{"formula": "magnesium and vanadium co-doped AlN, rocksalt phase, at 4.17% and 2.08% of the cation sites, respectively", "case": "fully relaxed, single Al45Mg2VN48 SQS", "xc": "r2SCAN+rVV10", "Al effective coordination number": 6.0, "average bond distance of Al to its bonded neighbors [Å]": 2.019, "V effective coordination number": 5.7, "average bond distance of V to its bonded neighbors [Å]": 1.974, "Mg effective coordination number": 6.0, "average bond distance of Mg to its bonded neighbors [Å]": 2.106}
{"formula": "wurtzite Al0.67Sc0.33N with B on 8.33% of the cation sites", "case": "(0001) film at -1% biaxial strain, one quasi-random Al28Sc16B4N48 cell", "xc": "r2SCAN+rVV10", "Al effective coordination number": 4.0, "average bond distance of Al to its bonded neighbors [Å]": 1.894, "Sc effective coordination number": 4.0, "average bond distance of Sc to its bonded neighbors [Å]": 2.079, "B effective coordination number": 2.9, "average bond distance of B to its bonded neighbors [Å]": 1.504}
{"formula": "zinc blende AlN doped with 8.33% Er on the cation sites", "case": "fully relaxed, single Al44Er4N48 SQS", "xc": "r2SCAN+rVV10", "Al effective coordination number": 4.0, "average bond distance of Al to its bonded neighbors [Å]": 1.900, "Er effective coordination number": 4.0, "average bond distance of Er to its bonded neighbors [Å]": 2.169, "N effective coordination number": 3.8, "average bond distance of N to its bonded neighbors [Å]": 1.908}
{"formula": "indium-doped AlN, rocksalt phase, doping level 16.7% of cation sites", "case": "fully relaxed, single Al40In8N48 SQS", "xc": "r2SCAN+rVV10", "Al effective coordination number": 5.8, "average bond distance of Al to its bonded neighbors [Å]": 2.049, "In effective coordination number": 5.9, "average bond distance of In to its bonded neighbors [Å]": 2.188, "N effective coordination number": 5.7, "average bond distance of N to its bonded neighbors [Å]": 2.066}
{"formula": "zinc blende Al0.67Sc0.33N with Y on 8.33% of the cation sites", "case": "stress-free, one quasi-random Al28Sc16Y4N48 cell", "xc": "r2SCAN+rVV10", "Al effective coordination number": 4.0, "average bond distance of Al to its bonded neighbors [Å]": 1.920, "Sc effective coordination number": 4.0, "average bond distance of Sc to its bonded neighbors [Å]": 2.081, "Y effective coordination number": 4.0, "average bond distance of Y to its bonded neighbors [Å]": 2.207}
{"formula": "tetragonal P42/nmc HfO2 with Al and Nb substituting 3.12% and 3.12% of the cations, respectively", "case": "fully relaxed, single Hf30AlNbO64 SQS", "xc": "r2SCAN+rVV10", "Al effective coordination number": 4.0, "average bond distance of Al to its bonded neighbors [Å]": 1.817, "Hf effective coordination number": 6.4, "average bond distance of Hf to its bonded neighbors [Å]": 2.124, "Nb effective coordination number": 4.9, "average bond distance of Nb to its bonded neighbors [Å]": 1.956}
{"formula": "w-Al0.83Sc0.17N:La with La at 2.08% of cation sites", "case": "fully relaxed, single Al39Sc8LaN48 SQS", "xc": "r2SCAN+rVV10", "Al effective coordination number": 4.0, "average bond distance of Al to its bonded neighbors [Å]": 1.903, "La effective coordination number": 4.0, "average bond distance of La to its bonded neighbors [Å]": 2.285, "Sc effective coordination number": 4.0, "average bond distance of Sc to its bonded neighbors [Å]": 2.064}
{"formula": "antipolar Pbca-ZrO2 with 3.12% of the host cations replaced by aluminum and 3.12% by tantalum", "case": "fully relaxed, single Zr30AlTaO64 SQS", "xc": "r2SCAN+rVV10", "Al effective coordination number": 5.4, "average bond distance of Al to its bonded neighbors [Å]": 1.976, "Zr effective coordination number": 6.8, "average bond distance of Zr to its bonded neighbors [Å]": 2.147, "Ta effective coordination number": 6.7, "average bond distance of Ta to its bonded neighbors [Å]": 2.048}